## ZrS2 [P21/c], +1.5% uniaxial strain along [001]
GGA-PBE results
mean electron effective mass: 0.56 m_e

## ordered Hg0.5Zn0.5S0.5Se0.5 [P3m1]
GGA-PBEsol results
lowest optical phonon at the zone centre (negative if imaginary): 30.12 cm⁻¹

## In2GaAs2Sb [P-3m1], -2.4% biaxial strain in the (0001) plane
GGA-PBE results
remark: without LO-TO splitting
highest zone-center phonon frequency: 128 cm-1

## Mg4ZrN4 [P-43m]
GGA-PBEsol results
remark: doubtful: it includes the strain energy of another functional's geometry
formation energy: -0.81 eV/atom

## NbMo [Cmmm], +2.25% shear strain between [010] and [100]
GGA-PBE results
density of states within about 0.2 eV of the Fermi level: 0.641 states/eV per atom
mean Fermi velocity: 7.458 10⁵ m/s
energy relative to the unstrained cell: 1.391 meV/atom
shear stress: 1.150 GPa

## Ga4As3Bi [Pmm2], at 8 GPa
PW91 results
density of states within about 0.2 eV of the Fermi level: 0.007 states/eV per atom

## Mn6SSe4Te [P3m1]
GGA-PBEsol results
density of states within about 0.4 eV of the Fermi level: 0.498 states/eV per atom
spin polarisation near the Fermi level: -28.23 %
largest spin moment on one atom: 4.311 μB

## InGa2P3 [P3m1], +1% biaxial strain in the (0001) plane
PBEsol+D3(BJ) results
mean electron effective mass: 0.09 m_e